amorphous InGaZnO4, Ga atom (bonded to 5 O; 3.52 Å from the defect) at an O vacancy holding one H (charge +1; as H on metal; the missing O was bonded to 3 In and 1 Ga; nearest metals In at 2.2 Å, Ga at 2.3 Å, In at 2.3 Å, In at 2.7 Å and Ga at 3.6 Å) | r2SCAN (remark: not checked against measurements; a learned potential made the glass; without the cell's charged background, about 0.2 eV higher per unit of positive charge; with the core hole its sign may differ) | initial-state Ga 1s core-level shift (CLS) from the mean Ga binding energy in the defect-free film 0.40 eV | Ga 1s binding energy shift in the initial-state approximation, relative to the same atom without the defect -0.07 eV
non-crystalline In-Ga oxide of metal composition In:Ga = 3:1, Ga atom (bonded to 4 O; to 5 O without the defect; 2.81 Å from the defect) at interstitial H (charge +1; as a hydroxyl; nearest metals In at 2.6 Å, In at 2.6 Å, Ga at 2.8 Å, In at 2.8 Å and In at 3.2 Å) | r2SCAN (remark: not checked against measurements; a learned potential made the glass; includes a lasting rearrangement of the glass; without the cell's charged background, about 0.2 eV higher per unit of positive charge; with the core hole its sign may differ) | initial-state Ga 1s core-level shift (CLS) from the mean Ga binding energy in the defect-free film -0.04 eV | Ga 1s binding energy shift in the initial-state approximation, relative to the same atom without the defect 0.10 eV
non-crystalline In-Ga oxide of metal composition In:Ga = 1:1, Ga atom (neighbours O at 1.84, 2.00, 2.00 and 2.05 Å; H at 1.64 Å; nearest metal In at 3.29 Å; 1.64 Å from the defect) at an O vacancy holding one H (charge -1; as H on metal; the missing O was bonded to 1 In and 2 Ga; nearest metals In at 1.5 Å, Ga at 1.7 Å, Ga at 2.7 Å, Ga at 3.5 Å and In at 3.7 Å) | r2SCAN (remark: not checked against measurements; a learned potential made the glass; metals trap two of the electrons, and in HSE06 such forms are almost never as stable as charge +1; without the cell's charged background, about 0.2 eV higher per unit of positive charge; with the core hole its sign may differ) | initial-state Ga 1s core-level shift (CLS) from the mean Ga binding energy in the defect-free film 0.36 eV | Ga 1s binding energy shift in the initial-state approximation, relative to the same atom without the defect -0.04 eV
amorphous In-Ga-Zn oxide (In:Ga:Zn = 3:1:2), Ga atom (bonded to 5 O; 3.82 Å from the defect) at an O vacancy holding one H (charge +1; as H on metal; the missing O was bonded to 3 In and 1 Zn; nearest metals Zn at 2.0 Å, In at 2.2 Å, In at 2.5 Å, In at 2.5 Å and In at 3.6 Å) | r2SCAN (remark: not checked against measurements; a learned potential made the glass; without the cell's charged background, about 0.2 eV higher per unit of positive charge; with the core hole its sign may differ) | initial-state Ga 1s core-level shift (CLS) from the mean Ga binding energy in the defect-free film -0.15 eV | Ga 1s binding energy shift in the initial-state approximation, relative to the same atom without the defect 0.18 eV
amorphous In-Ga-Zn-O (In:Ga:Zn = 1:3:2), Ga atom (with a share of the trapped electrons; neighbours O at 1.88, 1.89 and 1.95 Å; nearest metal Ga at 2.57 Å; 1.76 Å from the defect) at an O vacancy (charge 0; the missing O was bonded to 2 Ga and 1 Zn; nearest metals Ga at 1.5 Å, Ga at 1.8 Å, Zn at 2.7 Å, Ga at 3.4 Å and Zn at 3.5 Å) | r2SCAN (remark: not checked against measurements; a learned potential made the glass; with the core hole its sign may differ) | initial-state Ga 1s core-level shift (CLS) from the mean Ga binding energy in the defect-free film 0.05 eV | Ga 1s binding energy shift in the initial-state approximation, relative to the same atom without the defect 0.43 eV
amorphous In-Ga oxide (In:Ga = 1:2), Ga atom (bonded to 4 O; 3.02 Å from the defect) at an O vacancy (charge 0; the missing O was bonded to 2 In and 1 Ga; nearest metals Ga at 1.6 Å, In at 1.9 Å, In at 2.4 Å, Ga at 3.0 Å and Ga at 3.4 Å) | r2SCAN (remark: not checked against measurements; a learned potential made the glass; with the core hole its sign may differ) | initial-state Ga 1s core-level shift (CLS) from the mean Ga binding energy in the defect-free film 0.16 eV | Ga 1s binding energy shift in the initial-state approximation, relative to the same atom without the defect 0.02 eV
amorphous-phase Ga2O3, Ga atom (bonded to 4 O; 3.43 Å from the defect) (the lower in shift of 2 such) at an O vacancy holding one H (charge -1; as H on metal; the missing O was bonded to 4 Ga; nearest metals Ga at 1.2 Å, Ga at 1.5 Å, Ga at 3.2 Å, Ga at 3.4 Å and Ga at 3.4 Å) | r2SCAN (remark: not checked against measurements; a learned potential made the glass; metals trap two of the electrons, and in HSE06 such forms are almost never as stable as charge +1; without the cell's charged background, about 0.2 eV higher per unit of positive charge; with the core hole its sign may differ) | initial-state Ga 1s core-level shift (CLS) from the mean Ga binding energy in the defect-free film 0.06 eV | Ga 1s binding energy shift in the initial-state approximation, relative to the same atom without the defect -0.12 eV
amorphous In-Ga-Zn-O (In:Ga:Zn = 1:4:1), Ga atom (neighbours O at 1.79, 1.89, 1.95, 2.04 and 2.18 Å; nearest metal Ga at 2.96 Å; 2.4 Å from the defect) at interstitial H (charge +1; as a hydroxyl; nearest metals Ga at 2.4 Å, Ga at 2.5 Å, Ga at 2.6 Å, Ga at 2.6 Å and In at 2.7 Å) | r2SCAN (remark: not checked against measurements; a learned potential made the glass; without the cell's charged background, about 0.2 eV higher per unit of positive charge; with the core hole its sign may differ) | initial-state Ga 1s core-level shift (CLS) from the mean Ga binding energy in the defect-free film 0.40 eV | Ga 1s binding energy shift in the initial-state approximation, relative to the same atom without the defect 0.36 eV
non-crystalline In-Ga oxide of metal composition In:Ga = 2:1, Ga atom (bonded to 5 O; 3.85 Å from the defect) at interstitial H (charge +1; as a hydroxyl; nearest metals In at 2.5 Å, In at 2.6 Å, Ga at 2.6 Å, In at 2.6 Å and In at 2.7 Å) | r2SCAN (remark: not checked against measurements; a learned potential made the glass; without the cell's charged background, about 0.2 eV higher per unit of positive charge; with the core hole its sign may differ) | initial-state Ga 1s core-level shift (CLS) from the mean Ga binding energy in the defect-free film 0.28 eV | Ga 1s binding energy shift in the initial-state approximation, relative to the same atom without the defect 0.02 eV
amorphous In-Ga-Zn-O (In:Ga:Zn = 1:1:4), Ga atom (bonded to 4 O; 3.51 Å from the defect) at an O vacancy (charge 0; the missing O was bonded to 4 Zn; nearest metals Zn at 1.7 Å, Zn at 1.8 Å, Zn at 2.0 Å, Zn at 2.1 Å and Zn at 2.8 Å) | r2SCAN (remark: not checked against measurements; a learned potential made the glass; with the core hole its sign may differ) | initial-state Ga 1s core-level shift (CLS) from the mean Ga binding energy in the defect-free film -0.13 eV | Ga 1s binding energy shift in the initial-state approximation, relative to the same atom without the defect 0.03 eV
amorphous In-Ga-Zn-O (In:Ga:Zn = 2:1:1), Ga atom (bonded to 4 O; to 5 O without the defect; 2.47 Å from the defect) at interstitial H (charge +1; as a hydroxyl; nearest metals Zn at 2.4 Å, Ga at 2.5 Å, In at 2.7 Å, Zn at 2.8 Å and Ga at 3.1 Å) | r2SCAN (remark: not checked against measurements; a learned potential made the glass; without the cell's charged background, about 0.2 eV higher per unit of positive charge; with the core hole its sign may differ) | initial-state Ga 1s core-level shift (CLS) from the mean Ga binding energy in the defect-free film 0.02 eV | Ga 1s binding energy shift in the initial-state approximation, relative to the same atom without the defect 0.24 eV
amorphous In-Ga-Zn oxide (In:Ga:Zn = 2:3:1), Ga atom (neighbours O at 1.83, 1.85, 1.86 and 1.90 Å; nearest metal Ga at 2.97 Å), defect-free, quenched sample 1 | r2SCAN (remark: not checked against measurements; a learned potential made the glass) | initial-state Ga 1s core-level shift (CLS) from the mean Ga binding energy in the defect-free film 0.25 eV